DFT results

Task: estimate the r2SCAN result for LiSrTl4 (space group Cmcm).
Answer: root-mean-square Fermi velocity 7.28 10⁵ m/s, plasma frequency along a 5.31 eV, plasma frequency along b 4.32 eV and plasma frequency along c 3.80 eV

Q: What does r2SCAN give for Sc3BSb (space group Pm-3m)?
A: The root-mean-square Fermi velocity is 3.62 10⁵ m/s.

Task: estimate the r2SCAN result for Ca3Al2Ge2 (space group #71).
Answer: root-mean-square Fermi velocity 5.18 10⁵ m/s, plasma frequency along a 3.16 eV, plasma frequency along b 3.10 eV and plasma frequency along c 0.93 eV

Task: estimate the r2SCAN result for Ti2Si3 (space group #69).
Answer: root-mean-square Fermi velocity 3.89 10⁵ m/s, plasma frequency along a 2.11 eV, plasma frequency along b 2.63 eV and plasma frequency along c 2.27 eV

Task: estimate the r2SCAN result for RuZn (space group #129).
Answer: root-mean-square Fermi velocity 3.99 10⁵ m/s, plasma frequency along a 3.45 eV, plasma frequency along b 3.45 eV and plasma frequency along c 3.25 eV

Task: estimate the r2SCAN result for TiMo3 (space group #71).
Answer: root-mean-square Fermi velocity 5.87 10⁵ m/s, plasma frequency along a 6.66 eV, plasma frequency along b 6.22 eV and plasma frequency along c 5.16 eV

Q: What does r2SCAN give for MgAg2In (space group Fm-3m)?
A: The root-mean-square Fermi velocity is 14.79 10⁵ m/s, the plasma frequency along a is 7.84 eV, the plasma frequency along b is 7.84 eV and the plasma frequency along c is 7.84 eV.

Q: What does r2SCAN give for B27-titanium monoboride?
A: The root-mean-square Fermi velocity is 4.19 10⁵ m/s, the plasma frequency along a is 3.32 eV, the plasma frequency along b is 5.95 eV and the plasma frequency along c is 3.59 eV.